Computed values

Calculations on OOH on CH<sub>2</sub>CHCH<sub>2</sub>-precovered Ru(0001) (2.9 CH<sub>2</sub>CHCH<sub>2</sub>/nm²) (1.02 nm² cell) with rev-vdW-DF2 (remark: an adsorbed state may be short-lived) yield a shortest interfacial O–Ru bond, adsorbate O to surface Ru of 1.96 Å, an intramolecular O–O bond length of the adsorbed species of 1.54 Å and an adsorbate O–H bond length of 0.98 Å.